PbCuS2 (P4/mmm); MACE-MPA-0 (machine-learned potential); Voigt–Reuss–Hill shear modulus: 27.77 GPa; VRH Young's modulus: 72.76 GPa; second-order elastic constant C11: 97.78 GPa; second-order elastic constant C12: 52.26 GPa; second-order elastic constant C13: 39.22 GPa; second-order elastic constant C33: 117.7 GPa
ordered Ga0.5Al0.5P (R3m); PBEsol; Voigt–Reuss–Hill shear modulus: 49.14 GPa; VRH Young's modulus: 123.8 GPa; second-order elastic constant C11: 160.5 GPa; second-order elastic constant C12: 53.26 GPa; second-order elastic constant C13: 43.61 GPa
ordered Mg0.5Cd0.5Te (I-42d); PBEsol; Voigt–Reuss–Hill shear modulus: 12.62 GPa; VRH Young's modulus: 34.16 GPa; second-order elastic constant C11: 48.72 GPa; second-order elastic constant C12: 33.51 GPa; second-order elastic constant C13: 33.72 GPa
K2AgBiSb2 (P-4m2); PET-MAD-S 1.6 (machine-learned potential) (remark: doubtful: it relaxed to a cell whose proportions differ from the given one's by over 8%); Voigt–Reuss–Hill shear modulus: 7.76 GPa; VRH Young's modulus: 20.71 GPa; second-order elastic constant C11: 30.53 GPa; second-order elastic constant C12: 16.41 GPa; second-order elastic constant C13: 15.09 GPa; second-order elastic constant C33: 33.99 GPa
OsTeSe (Pmn21); MACE-MPA-0 (machine-learned potential); Voigt–Reuss–Hill shear modulus: 75.77 GPa; VRH Young's modulus: 194.6 GPa; ν_VRH: 0.284; isotropic aggregate VP: 4.919 km/s; transverse wave speed cT in a polycrystalline solid: 2.700 km/s; θD^el: 324.1 K
body-centered cubic Sr; PET-MAD-S 1.6 (machine-learned potential); Voigt–Reuss–Hill shear modulus: 4.42 GPa; VRH Young's modulus: 12.09 GPa; second-order elastic constant C11: 15.91 GPa; second-order elastic constant C12: 14.91 GPa; second-order elastic constant C44: 12.43 GPa; ν_VRH: 0.368; vs lab value: Sr (fcc, Fm-3m): Young's modulus = 16 GPa; Sr (α (A1), Fm-3m): shear modulus = 6.03 GPa (298 K), Poisson's ratio = 0.28 (298 K)
ordered AlAs0.75P0.25 (P3m1); SevenNet-l3i5+D3(BJ) (machine-learned potential); Voigt–Reuss–Hill shear modulus: 32.08 GPa; VRH Young's modulus: 84.80 GPa; second-order elastic constant C11: 127.7 GPa; second-order elastic constant C12: 63.68 GPa; second-order elastic constant C13: 47.01 GPa; second-order elastic constant C33: 142.4 GPa
Cu; GFN1-xTB (tight binding); Voigt–Reuss–Hill shear modulus: 17.79 GPa; VRH Young's modulus: 49.33 GPa; second-order elastic constant C11: 86.64 GPa; second-order elastic constant C12: 65.00 GPa; second-order elastic constant C44: 24.83 GPa; vs lab value: shear modulus = 47 GPa (298 K), Young's modulus = 117 GPa (bulk material), C11 = 168.3 GPa (fcc), C12 = 125 GPa (single crystal, 0 K), C44 = 75.8 GPa (fcc, single crystal, listed beside 0 K calculations)
ordered Cd0.8Zn0.2S (Imm2); Stillinger-Weber (force field); Voigt–Reuss–Hill shear modulus: 37.10 GPa; VRH Young's modulus: 93.05 GPa
B1 GaAs; PET-OMat-S (machine-learned potential); Voigt–Reuss–Hill shear modulus: 18.95 GPa; VRH Young's modulus: 51.43 GPa; energy relative to zinc blende: 326.8 meV/atom; ν_VRH: 0.357; isotropic aggregate VP: 3.725 km/s; transverse wave speed cT in a polycrystalline solid: 1.756 km/s; vs lab value: GaAs (F-43m): shear modulus = 46.6 GPa, Young's modulus = 116 GPa, Poisson's ratio = 0.24, longitudinal speed of sound = 5.15 km/s (acoustic velocity for backward Brillouin scattering), transverse speed of sound = 3.35 km/s (single crystal, 300 K, piezoelectrically active shear mode)
AlN (Fm-3m); SevenNet-l3i5 (machine-learned potential); Voigt–Reuss–Hill shear modulus: 176.1 GPa; VRH Young's modulus: 433.5 GPa; second-order elastic constant C11: 390.5 GPa; second-order elastic constant C12: 207.7 GPa; second-order elastic constant C44: 272.5 GPa; ν_VRH: 0.231; vs lab value: AlN (P63mc): shear modulus = 137 GPa (ceramic, 298 K), Young's modulus = 300 GPa (technical ceramic, density 3.0 g/cm3), Poisson's ratio = 0.237 (ceramic)
YSc3InN5 (Cm); PET-OMat-S+D3(BJ) (machine-learned potential); Voigt–Reuss–Hill shear modulus: 121.4 GPa; VRH Young's modulus: 298.4 GPa; ν_VRH: 0.229; isotropic aggregate VP: 7.872 km/s; transverse wave speed cT in a polycrystalline solid: 4.665 km/s; θD^el: 668.8 K